First-principles data

splitting of surface-bound SiCl₄ into adsorbed SiCl₃ and one chlorine adatom on the silicon-terminated (110) face of Mo₃Si precovered with 16.3 oxygen atoms per square nanometer, 1.35 nm² of surface per periodic cell; rev-vdW-DF2 (remark: this method missed its lab check on clean surfaces' barriers; the surface itself rearranges; the layer rearranges into a lower form than its reference; the barrier may be too high, as the path starts above the reactants' lowest state; counts from the reactant's rearranged layer; the top may be too high, as its layer is in a higher form than the reactant's; the search may have missed a lower arrangement of the layer; may include a further rebuilding of the surface; the barrier may be too low, as DFT didn't follow the whole path; a lower path may have been missed); activation barrier from the adsorbed reactant: 1.55 eV
isolated Ni adatom on Cu(100) under 1.5% biaxial tensile strain; GGA-PBEsol (remark: not checked against measurements); hopping diffusion barrier in the easiest direction: 0.905 eV; barrier for exchange with a surface atom: 0.600 eV
lone In adatom at a square-microfaceted A step on Co(0001); r2SCAN+rVV10 (remark: this method missed its lab check on barriers); hopping barrier on the upper terrace: 0.047 eV; hopping barrier along the step's foot: 0.080 eV; barrier for descending the step by a hop, from its upper edge: 0.392 eV; Ehrlich-Schwoebel barrier by a hop (descent saddle less terrace saddle): 0.381 eV; barrier for descending the step by exchange, from its upper edge: 0.502 eV; Ehrlich-Schwoebel barrier by exchange (descent saddle less terrace saddle): 0.491 eV
the aqueous oxidation of the Si-H bond of SiH2(OH)-H by HO2⁻, 3 further explicit waters, etchant at 1 mol/L, multistep oxidation; ωB97M-V/SMD//B3LYP-D4 (remark: this method missed its lab check); Gibbs energy barrier at 25 °C (largest rise from the reactants or any minimum reached first): 63.5 kJ/mol; log10 of the Eyring rate per bond in s⁻¹ (25 °C, 1 mol/L of etchant): 1.7; log10 of the second-order Eyring rate constant per bond in L mol⁻¹ s⁻¹ (25 °C, dilute limit): 3.0
OH-terminated a-SiO₂, 4.1 OH/nm², etch step (*O)3Si(OH) + HF(g) + HF(g) → (*O)2SiF(OH) + *OH + HF(g) (HF breaking the Si-O back bond, with a second HF as the proton's relay), Si site, starting Si-O bonds (Å): 1.60, 1.63, 1.64, 1.64, cell 1.45 nm²; r2SCAN+rVV10 (remark: one patch of a glass that a learned potential made; one site of one small amorphous model; the surface is metastable, as it has a lower form); zero-point correction to the activation barrier (from the adsorbed state): -0.05 eV; zero-point correction to the co-adsorption energy of both molecules before reaction: 0.18 eV
α-Al2O3 (R-3c), W on Al's site, net spin 2 μB at charge +1 and 3 μB at charge 0; r²SCAN (remark: a lower state was found; such energies were too low in their lab check); vertical emission energy if radiative (electron capture at charge +1): 2.50 eV; vertical photoionization energy (electron release from charge 0): 4.65 eV; vertical emission energy if radiative (hole capture at charge 0): 2.50 eV; vertical photoionization energy (hole release from charge +1): 4.65 eV
O on N's site with added H near the interface of Si3N4 on the polar faces of GaN, interface 2 (Si₃N₄ on N-polar GaN(000-1)), 6.0 Å into the GaN; r²SCAN (remark: one site in one model; one charge is only metastable; the same calculation in HSE06 missed its lab check); transition level above valence band of GaN (+2/+1): 3.29 eV
NiSi2 (Fm-3m), (100) surface, fluorite-type structure, 16.2 Å slab, with a stepped cut in a cell of 5.38 × 5.38 Å, for the Ni atom 2.39 Å below the outermost atom; r²SCAN; Bader charge: -0.93 e; shortest Ni-Si distance: 2.274 Å